- LaTcAsO (#129): a learned potential, on a structure that the potential relaxed and DFT didn't mean atomic volume of the structure optimised with a machine-learned potential and not with DFT 18.05 A^3/atom, formation energy from a machine-learning potential on its own relaxed structure without DFT relaxation -1.967 eV per atom, MLP-predicted formation energy with respect to competing phases for a structure relaxed by the MLP only, without DFT -14 meV atom⁻¹
- Ga2TiF6 (#160): PBEsol crystal density 2.80 g/cm3
- LiSc(CN2)2 (P2/m): PBEsol calculated direct gap E_g^dir 1.88 eV
- MnRuAs (#129): r2SCAN rms Fermi velocity 2.61 10⁵ m/s, difference in squared plasma frequency (majority spin minus minority spin) 0.0 eV²